DFT results

## CsRbGeCl₄ [I4mm], [110] axis strained uniaxially by +2%
TPSSh results
volume: 33.6 Å³ per atom

## CuAl₂Se₃I [Cm], under 2 GPa
PBEsol results
remark: doubtful
mean electronic relative permittivity: 7.022
long-wavelength refractive index (mean over directions): 2.650

## AlB₃N₄ [P-43m], [110] axis strained uniaxially by -0.5%
HSE06 results
calculated band gap: 4.92 eV

## ordered AgAlSe₀.₅S₁.₅ [C2]
PBEsol results
mean electronic relative permittivity: 6.443
long-wavelength refractive index (mean over directions): 2.538